First-principles data

formula, system, functional, remark, result
HfCl3(NiPr2)(g) dissociating to HfCl3(g) and NiPr2(g), -, ωB97M-V//ωB97X-D3(BJ), not checked against measurements, ΔE_diss(0 K) 4.33 eV
gaseous methoxo(methyl)bis(methylcyclopentadienyl)hafnium (Hf(MeCp)2Me(OMe)), "Hf atom (bonded to O and 11 C), isolated molecule", PBEsol ΔSCF on r²SCAN+rVV10 geometries, "its lab check passed, but lacked some of these elements; less sure for a transition metal in a compound", ΔBE(Hf 4f7/2) vs. gas-phase HfCl4 (reference Hf bonded to 4 Cl) -3.27 eV
gaseous CHBr3, name: tribromomethane, r²SCAN-D4//ωB97X-D3(BJ), not checked against measurements, adiabatic IE with rearrangement upon ionization 9.89 eV; adiabatic electron affinity (EA_a) 1.35 eV; vertical detachment energy of the anion 2.69 eV
an adlayer of atomic I on Si-terminated NbSi2(10-12), 1.53 nm² cell, r²SCAN+rVV10//rev-vdW-DF2, not checked against measurements, "adsorbate formation energy averaged over the layer, 0.7 nm⁻², with the chemical potential set by I2(g) -1.84 eV; adsorbate formation energy averaged over the layer, 2.6 nm⁻², with the chemical potential set by I2(g) -1.87 eV; adsorbate formation energy averaged over the layer, 3.9 nm⁻², with the chemical potential set by I2(g) -1.79 eV; adsorbate formation energy averaged over the layer, 5.2 nm⁻², with the chemical potential set by I2(g) -1.76 eV"
the reaction Ru(PF2)2(PF3)2* → Ru(PF2)(PF3)2* + PF2* on Ru(0001), -, optB88-vdW//rev-vdW-DF2, the same calculation in rev-vdW-DF2 missed its lab check, activation barrier relative to the adsorbed reactant 0.24 eV
non-crystalline In–Ga–Zn oxide with [In]:[Ga]:[Zn] = 3:1:2, "O atom (bonded to 3 In; 2.96 Å from the defect) at interstitial H (charge -1; as H on metal; nearest metals In at 1.7 Å, Ga at 2.9 Å, In at 3.0 Å, In at 3.4 Å and In at 3.4 Å)", HSE06 on r²SCAN geometries, such values missed their lab check; a learned potential made the glass; usually not the lowest form at this charge, ¹⁷O NMR quadrupolar coupling parameter C_Q 6.52 MHz
Si(OH)F2-OSiH3 dissolved in water, before any attack on the bond shown by the dash, B3LYP-D4/C-PCM, -, Si(central)–O(leaving) bond length 1.585 angstrom
reaction Al(CH3CH(CH2)CH3)(Me-amd)* → Al(CH3CH(CH2)CH3)* + Me-amd* on Al-terminated θ-CuAl2(001), "Me-amd: N,N'-dimethylacetamidinate", RPBE//rev-vdW-DF2, this method puts whole depositions too far uphill, ΔE_rxn (species adsorbed separately) -0.44 eV
non-crystalline In–Ga–Zn oxide with [In]:[Ga]:[Zn] = 1:1:4, "O atom (bonded to 1 Ga and 3 Zn; 3.56 Å from the defect) at interstitial H (charge +1; as a hydroxyl; nearest metals Ga at 2.5 Å, Zn at 2.5 Å, Zn at 2.5 Å, Zn at 2.6 Å and Zn at 2.9 Å)", DFT-r2SCAN, "not checked against measurements; a learned potential made the glass; without the cell's charged background, about 0.2 eV higher per unit of positive charge; with the core hole its sign may differ", "initial-state O 1s core-level binding energy shift relative to the O average in the defect-free film 0.16 eV; initial-state contribution to the O 1s binding energy shift, referenced to the same atom with no defect present 0.06 eV"
gas-phase dissociation IrCp(OH2) → IrCp + H2O, -, ωB97M-V//ωB97X-D3(BJ), not checked against measurements; a ground state's spin is unsure, ΔE_diss(0 K) 0.90 eV
the gas-phase dissociation NiCl2(OH2) → NiCl(OH2) + Cl, -, CCSD(T)//ωB97X-D3(BJ), not checked against measurements, ΔE_diss(0 K) 3.25 eV
neutral Mg atom interacting with a neutral I atom in vacuum, "lowest electronic state found, the interaction energy over the bare nuclei's repulsion", scalar-relativistic r²SCAN, not checked against measurements, Coulomb screening function at an internuclear distance of 1.8 Å 0.000799; Coulomb screening function at an internuclear distance of 2 Å 4.31e-05; Coulomb screening function at an internuclear distance of 2.2 Å -0.000392; Coulomb screening function at an internuclear distance of 2.4 Å -0.000620
amorphous SiO2 with 4.1×10¹⁴ OH/cm², "reaction O-[C8H11O2Si]* + HfCl4 → O-HfCl3* + [C8H11O2Si]Cl at a full inhibitor layer of trimethoxy(phenyl)silane (bound by SiPh(OMe)3 + H* → SiC8H11O2* + CH4O; 2.1 per nm²), 1.45 nm² cell", r²SCAN+rVV10, not checked against measurements; one patch of a glass that a learned potential made; the slab has a lower form, "transition-state energy relative to the separated reactants 1.07 eV; E_a from the adsorbed state 2.53 eV; reaction energy from the separated reactants to the adsorbed products 0.18 eV; overall reaction energy, separated reactants to separated products 0.80 eV"
anatase-phase TiO2 with 1 Sr substituted for Ti and 1 O atom removed in a cell of 16 formula units, "lowest arrangement found, stress-free, space group Pm, the ideal anatase cell's axes a ≤ b", DFT-PBEsol, not checked against measurements, a-axis lattice constant 3.754 angstrom; lattice parameter b 3.785 angstrom; unit cell parameter c 10.026 angstrom; volume per f.u. 35.61 Å^3; maximum deviation of the cell angles from 90° 0.3 degrees
amorphous Ga2O3, "Ga atom (neighbours O at 1.87, 1.93, 1.94, 1.95 and 1.96 Å; nearest metal Ga at 2.87 Å; 2.9 Å from the defect) at interstitial H (charge 0; as unbonded H; nearest metals Ga at 2.6 Å, Ga at 2.9 Å, Ga at 2.9 Å, Ga at 2.9 Å and Ga at 3.0 Å)", HSE06 on r²SCAN geometries, a learned potential made the glass; the structure isn't a minimum in HSE06; this form is never the stable one in HSE06, local s spin magnetization inside the PAW sphere -0.001 electrons; p component of the local spin magnetization in the PAW sphere -0.001 electrons; d-orbital spin population in the atom's PAW sphere 0.000 electrons
"aqueous SiF3-OSi(OH)2F + HF + H3O⁺ reaction (Si–O cleavage, SiO2 cluster model)", "3 further explicit waters, etchant at 1 mol/L, its parts already together, associative path", r²SCAN-D4/SMD//B3LYP-D4, this method missed its lab check, "overall free-energy barrier ΔG‡ (25 °C, largest climb from the reactants or any earlier minimum) 42.5 kJ mol⁻¹; log10 k (Eyring, per bond, k in s⁻¹, 25 °C, 1 M preassociated etchant) 5.3"